Simulation summary

aqueous cleavage of the Si-O bond of Si(CH3)(OCH3)(CH2OC(O)(C(CH3)(=CH2)))-OCH3 by OH⁻, 3 further explicit waters, etchant at 1 mol/L, associative path by ωB97M-V/SMD//B3LYP-D4 (remark: this method missed its lab check) -> Gibbs energy barrier at 25 °C (largest rise from the reactants or any minimum reached first) 54.9 kJ/mol, log10 of the Eyring rate per bond in s⁻¹ (25 °C, 1 mol/L of etchant) 3.2, log10 of the second-order Eyring rate constant per bond in L mol⁻¹ s⁻¹ (25 °C, dilute limit) 3.2
Br atom elimination from ZrClBr₂ upon gas-phase electron capture to leave the ZrClBr⁻ anion by PBE0-D3(BJ)//ωB97X-D3(BJ) (remark: not checked against measurements; a ground state's spin is unsure) -> thermochemical threshold energy at 0 K 3.25 eV
Ta((CH3)3CN) adsorbed on N-terminated ε-TaN(10-11) by RPBE//rev-vdW-DF2 (remark: the same calculation in rev-vdW-DF2 missed its lab check) -> formation energy (against Ta(s), CH4(g), NH3(g) and H2(g)) 3.81 eV
α-cristobalite SiO2(101) with 4.9 single silanols per nm², reaction O-H* + BMe3 → O-BMe2* + CH4 (first ligand exchange), 1.63 nm² cell by HSE06-D3(BJ)//r2SCAN+rVV10 -> lowest unoccupied level of the slab (after the step, with any gaseous product gone, relative to vacuum) -1.29 eV
N(CH₃)₂ overlayer on tetragonal WSi₂(112) with Si termination, 1.24 nm² cell by rev-vdW-DF2 (remark: the surface itself rearranges) -> work function (5.6 per nm²) 3.41 eV, mean Bader charge per adsorbate (5.6 per nm²) -0.75 e, work function (6.4 per nm²) 3.28 eV, mean Bader charge per adsorbate (6.4 per nm²) -0.76 e
In-substituted Al₀.₆₇Sc₀.₃₃N in the layered hexagonal phase, kept flat, with In at 2.08% cation-site occupancy, stress-free, one quasi-random Al31Sc16InN48 cell by r2SCAN+rVV10 -> mean Bader charge of Al 2.51 e, mean Bader charge of Sc 1.88 e, mean Bader charge of In 1.56 e, mean Bader charge of N -2.28 e
the gas-phase dissociative electron attachment e⁻ + CClBrI → CClBr⁻ + I by CCSD(T)//ωB97X-D3(BJ) (remark: not checked against measurements) -> thermochemical threshold energy at 0 K -0.16 eV
H-precovered 4H-SiC(0001) surface with bilayer steps, bare only where the reaction needs open sites, reaction SiH2Cl* + H* → SiH2* + HCl(g) (elimination from an adsorbed fragment; the group's Cl leaves with the other site's H, and its Si atom bonds to that site) at an atom of a step's edge and a top atom bonded to it (C-SiH2Cl and Si-H), 2.62 nm² cell by RPBE//r2SCAN+rVV10 (remark: not checked against measurements; the initial surface has a lower form) -> reaction energy (to the separated products) 2.05 eV, reaction energy (to the adsorbed products, before desorption) 2.03 eV
gas-phase dissociation In(OEt)⁺ → In⁺ + OEt by ωB97M-V//ωB97X-D3(BJ) (remark: not checked against measurements; a structure keeps a stray imaginary mode) -> dissociation energy at 0 K 0.91 eV
isolated neutral N–P diatomic system, lowest electronic state found, head-on collision, by centre-of-mass energy by scalar-relativistic CCSD(T) (remark: not checked against measurements) -> distance of closest approach (at 1 eV) 1.161 Å, distance of closest approach (at 3 eV) 1.130 Å, distance of closest approach (at 10 eV) 1.053 Å, distance of closest approach (at 30 eV) 0.927 Å, distance of closest approach (at 100 eV) 0.723 Å, distance of closest approach (at 300 eV) 0.4936 Å
bare bixbyite In₂O₃(111) surface, reaction In(dmae)3* + 3 H* (on O) → In vacancy holding 3 H + In(dmae)3(g) (dmae = 2-dimethylaminoethoxide) at a top In atom (originally bonded to 5 O), 1.78 nm² cell by r2SCAN+rVV10 (remark: not checked against measurements; a state may be metastable; crowded by its periodic images; the last uptake includes an O atom's return to its site) -> desorption energy of the etch product 4.04 eV
hydroxylated monoclinic HfO₂(-111) with 2.3 terminal and 2.3 bridging OH/nm², reaction O-H* + Hf(NEtMe)4 → O-Hf(NEtMe)3* + HNEtMe (first ligand exchange), 1.31 nm² cell by r2SCAN+rVV10 -> zero-point correction to the activation barrier (from the adsorbed state) -0.09 eV, zero-point correction to the transition-state energy (relative to the separated reactants) -0.06 eV, zero-point correction to the adsorption energy before reaction 0.03 eV, zero-point correction to the reaction energy (from the separated reactants to the separated products) 0.03 eV
Ge (germanium) (Fd-3m), slip by 1/2[1-10] on the (111) plane, in the shuffle set, under 3% compressive strain along the plane's normal, counting the work against that constant stress by r2SCAN meta-GGA (remark: not checked against measurements) -> unstable stacking fault energy (also relaxed sideways) 1463 mJ/m², fraction of the slip at the energy's maximum (also relaxed sideways) 0.5
O vacancy in TiN(001)/m-HfO₂(010)/TiN(001), 2.0 Å from the electrode's outer plane at interface 1, at a site bonded to 3 Hf + 1 Ti, 9.4×10¹³ per cm² by HSE06 hybrid DFT (remark: one site in one model; only its sign was checked against measurements) -> shift of the electron barrier (positive if the effective work function rises) -0.08 eV
gas-phase NH₃⁺ formation via e⁻ + CoCl₂(NH₃) → CoCl₂ + NH₃⁺ + 2e⁻ by ωB97M-V//ωB97X-D3(BJ) (remark: not checked against measurements) -> thermochemical threshold energy at 0 K 11.19 eV
IrAl (Pm-3m), [001](110) slip, under 2% tensile biaxial strain in the plane by r2SCAN meta-GGA (remark: not checked against measurements) -> unstable stacking fault energy (relaxed only along the normal) 2004 mJ/m², fraction of the slip at the energy's maximum (relaxed only along the normal) 0.5, greatest restoring stress (relaxed only along the normal) 20.77 GPa